## CuSO4 (C2/c)
PBEsol+DMFT results
largest lasting magnetic moment of any d shell in the paramagnetic regime: 0.871 μB
highest instantaneous on-site magnetic moment of the d electrons: 0.943 μB

## CuS (P2_1/c), using the AuS cell parameters
PBEsol+DMFT results
largest lasting magnetic moment of any d shell in the paramagnetic regime: 0.024 μB
highest instantaneous on-site magnetic moment of the d electrons: 0.510 μB
effective mass enhancement: 1.007

## Ir8Fe (I4/mmm), biaxially strained by +3% in the (001) plane, cell otherwise fixed
PBEsol+DMFT results
largest lasting magnetic moment of any d shell in the paramagnetic regime: 1.529 μB
highest instantaneous on-site magnetic moment of the d electrons: 2.342 μB
effective mass enhancement: 1.554

## TiVSn2S8 (P-3m1), -3.6% biaxial strain in the (0001) plane, other dimensions held
PBEsol+DMFT results
largest lasting magnetic moment of any d shell in the paramagnetic regime: 0.767 μB
highest instantaneous on-site magnetic moment of the d electrons: 1.894 μB
effective mass enhancement: 1.685

## Fe3RhSi4 (R3)
PBEsol+DMFT results
largest lasting magnetic moment of any d shell in the paramagnetic regime: 0.461 μB
highest instantaneous on-site magnetic moment of the d electrons: 1.664 μB
effective mass enhancement: 1.650

## CaFeRhP2 (I-4m2)
PBEsol+DMFT results
largest lasting magnetic moment of any d shell in the paramagnetic regime: 0.414 μB
highest instantaneous on-site magnetic moment of the d electrons: 1.739 μB
effective mass enhancement: 1.359

## HfGa2-type Al2Ti, external pressure of 10 GPa
PBEsol+DMFT results
largest lasting magnetic moment of any d shell in the paramagnetic regime: 0.094 μB
highest instantaneous on-site magnetic moment of the d electrons: 1.651 μB
effective mass enhancement: 1.132

## RuTa7 (I4/mmm)
PBEsol+DMFT results
largest lasting magnetic moment of any d shell in the paramagnetic regime: 0.057 μB
highest instantaneous on-site magnetic moment of the d electrons: 1.524 μB
effective mass enhancement: 1.009

## Zn4RhY (F-43m)
PBEsol+DMFT results
largest lasting magnetic moment of any d shell in the paramagnetic regime: 0.000 μB
highest instantaneous on-site magnetic moment of the d electrons: 1.124 μB

## Ni5Pt4Mn (P4/m)
PBEsol+DMFT results
largest lasting magnetic moment of any d shell in the paramagnetic regime: 3.640 μB
highest instantaneous on-site magnetic moment of the d electrons: 3.786 μB

## Mn3NbZn8 (P3m1)
PBEsol+DMFT results
largest lasting magnetic moment of any d shell in the paramagnetic regime: 3.594 μB
highest instantaneous on-site magnetic moment of the d electrons: 3.697 μB

## Sn2Mn (I4/mcm), ε_biax = +2.4% in the (110) plane
PBEsol+DMFT results
largest lasting magnetic moment of any d shell in the paramagnetic regime: 3.186 μB
highest instantaneous on-site magnetic moment of the d electrons: 3.413 μB

## CrGa2TeO8 (Cmmm), biaxially strained by +2.4% in the (001) plane, cell otherwise fixed
PBEsol+DMFT results
largest lasting magnetic moment of any d shell in the paramagnetic regime: 2.053 μB
highest instantaneous on-site magnetic moment of the d electrons: 2.383 μB

## RhNaS2 (P-3m1)
PBEsol+DMFT results
largest lasting magnetic moment of any d shell in the paramagnetic regime: 0.000 μB
highest instantaneous on-site magnetic moment of the d electrons: 1.159 μB

## Ir3CoGe2 (P-6m2), external pressure of 8 GPa
PBEsol+DMFT results
largest lasting magnetic moment of any d shell in the paramagnetic regime: 0.220 μB
highest instantaneous on-site magnetic moment of the d electrons: 1.423 μB
effective mass enhancement: 1.202

## Fe6C3N2 (R-3m)
PBEsol+DMFT results
largest lasting magnetic moment of any d shell in the paramagnetic regime: 0.551 μB
highest instantaneous on-site magnetic moment of the d electrons: 1.925 μB
effective mass enhancement: 1.612

## PdCoIr2Si2 (P3m1)
PBEsol+DMFT results
largest lasting magnetic moment of any d shell in the paramagnetic regime: 1.082 μB
highest instantaneous on-site magnetic moment of the d electrons: 1.633 μB
effective mass enhancement: 1.910

## Co6Ta7 mu phase
PBEsol+DMFT results
largest lasting magnetic moment of any d shell in the paramagnetic regime: 0.163 μB
highest instantaneous on-site magnetic moment of the d electrons: 1.465 μB
effective mass enhancement: 1.185

## half-Heusler PtTiGe, +2.4% shear, axes [001] and [110]
PBEsol+DMFT results
largest lasting magnetic moment of any d shell in the paramagnetic regime: 0.000 μB
highest instantaneous on-site magnetic moment of the d electrons: 1.573 μB

## BaYFe2O5 (P4/mmm)
PBEsol+DMFT results
largest lasting magnetic moment of any d shell in the paramagnetic regime: 4.083 μB
highest instantaneous on-site magnetic moment of the d electrons: 4.152 μB

## Sn3CoBa (I4mm)
PBEsol+DMFT results
largest lasting magnetic moment of any d shell in the paramagnetic regime: 0.204 μB
highest instantaneous on-site magnetic moment of the d electrons: 1.383 μB
effective mass enhancement: 1.302

## Ba4CuAgAu2O8 (I4/mmm), at 7.5 GPa
PBEsol+DMFT results
largest lasting magnetic moment of any d shell in the paramagnetic regime: 0.039 μB
highest instantaneous on-site magnetic moment of the d electrons: 0.777 μB
effective mass enhancement: 1.010

## VTiS4 (P-3m1)
PBEsol+DMFT results
largest lasting magnetic moment of any d shell in the paramagnetic regime: 0.628 μB
highest instantaneous on-site magnetic moment of the d electrons: 1.873 μB
effective mass enhancement: 1.561

## C15 Fe2Zr (Fd-3m)
PBEsol+DMFT results
largest lasting magnetic moment of any d shell in the paramagnetic regime: 0.779 μB
highest instantaneous on-site magnetic moment of the d electrons: 1.959 μB
effective mass enhancement: 1.908